formula & symmetry & case & theory & remark & result \\
\hline
InGaTe2 & I4cm & - & PET-MAD-S 1.6 (machine-learned potential) & - & ΔE$_f$ -0.38 eV/atom \\
Ni$_3$Li$_2$As & R$\bar{3}$m & - & DFT (PBEsol) & - & ΔE$_f$ -0.31 eV/atom \\
CaBaSeTe & P2/m & Pm site ordering, fraction of unlike pairs = 67% & HSE06 hybrid DFT & - & crystal density 4.605 g cm⁻³; mean nearest-neighbour distance 3.200 angstrom \\
Zn$_4$CdSe$_3$Te$_2$ & Cm & - & DFT (PBEsol) & doubtful & reciprocal of the direction-averaged inverse hole effective mass 0.189 m0 \\
C$_4$H$_8$N$_3$O$_4$As & P1 & - & PBEsol+D3(BJ) & doubtful & electron band mass 5.21 m0 \\
In$_7$As$_4$Sb$_3$ & R3 & - & DFT (PBEsol) & - & average volume per atom 30.8 Å³/atom \\
TiPd2 & I4/mmm & - & r2SCAN meta-GGA & - & average volume per atom 15.3 Å³/atom \\
TaNiAgAl & F-43m & - & r2SCAN meta-GGA & - & average volume per atom 14.8 Å³/atom \\
In2Ga2PAsSb2 & Amm2 & - & r2SCAN meta-GGA & - & ΔE$_f$ -0.27 eV/atom \\
Zn$_3$Au$_4$Mn & I4/mmm & - & MACE-MPA-0 (machine-learned potential) & - & bulk modulus 117 GPa \\
Cu$_3$AgSe$_2$ & C2/m & - & r²SCAN+SOC & doubtful: it includes the strain energy of another functional's geometry & ΔE$_f$ -0.09 eV/atom \\
TiHf$_2$SiC$_4$ & P3m1 & P3m1 site ordering, fraction of unlike pairs = 30% & DFT (PBEsol) & - & electron band mass 0.62 m0 \\
NiAu$_6$V & P4/mmm & - & vdW-DF2 & - & average volume per atom 18.9 Å³/atom \\
SnPb$_7$Te$_8$ & Fm$\bar{3}$m & - & AM05 & - & ΔE$_f$ -0.36 eV/atom \\
Zn$_2$Ir$_2$TiScMg$_2$ & P$\bar{4}$m2 & - & DFT (PBEsol) & - & N(E) within ~0.2 eV of E$_F$ 0.638 states/eV per atom; arithmetic mean of the Voigt and Reuss shear moduli 47.79 GPa; isotropic Young's modulus in the Voigt–Reuss–Hill (VRH) scheme 127.5 GPa; second-order elastic constant C$_{11}$ 212.7 GPa; second-order elastic constant C$_{12}$ 59.32 GPa; second-order elastic constant C$_{13}$ 113.0 GPa \\
Nb8V & I4/mmm & -0.8% uniaxial strain along [001] & r2SCAN meta-GGA & - & average transverse strain 0.282 % \\
Cu$_3$FeHf$_4$ & Pmmm & +2.4% (001) biaxial strain, out-of-plane dimension fixed & DFT (PBEsol) & - & N(E) within ~0.2 eV of E$_F$ 1.045 states/eV per atom; E$_{strained}$ − E$_{unstrained}$ 18.02 meV per atom; ⟨σ$_∥$⟩ (tension positive) 7.247 GPa \\
Pt$_8$Zr & I4/mmm & - & PET-OMat-S (machine-learned potential) & - & ΔE$_f$ -0.52 eV/atom \\
Au$_5$Cr$_3$ & Cmmm & pressure: 6 GPa & HISS & not the ground state & magnetization M 1.71 μB per atom \\
Zr$_2$SSe$_3$ & P$\bar{1}$ & - & r²SCAN+D3(BJ) & - & crystal density 4.884 g cm⁻³; mean nearest-neighbour distance 2.619 angstrom; lattice parameter a 6.651 angstrom; b lattice parameter 7.516 angstrom; c-axis lattice parameter 7.517 angstrom; average Zr-site bond length (6 nearest neighbors) 2.658 angstrom \\
Au$_2$Rh$_6$Ta & Immm & - & PET-MAD-S 1.6 (machine-learned potential) & - & arithmetic mean of the Voigt and Reuss shear moduli 90.98 GPa; isotropic Young's modulus in the Voigt–Reuss–Hill (VRH) scheme 238.8 GPa; polycrystalline Poisson's ratio ν (Hill average) 0.312; polycrystalline longitudinal elastic wave velocity v$_l$ 4.745 km/s; shear sound speed (polycrystalline) 2.480 km/s; θ$_D$^el 335.9 K \\
Pd$_6$Ta$_7$ & R$\bar{3}$m & - & HSE12s & - & average volume per atom 16.4 Å³/atom \\
MoV$_2$SeTe$_5$ & Cm & - & r²SCAN+rVV10 & - & ΔE$_f$ -0.40 eV/atom \\
Ga$_2$Li$_2$Se$_3$Te & C2 & - & DFT (PBEsol) & - & shear sound speed (polycrystalline) 1.902 km/s; θ$_D$^el 218.0 K \\